MgAsO3 [R-3] by WC -> computed smallest valence-to-conduction band gap at the same k-point 2.362 eV
LaGaSe₂ [P2₁, #4], at 1 GPa by hybrid DFT (HSE06) -> computed smallest valence-to-conduction band gap at the same k-point 1.252 eV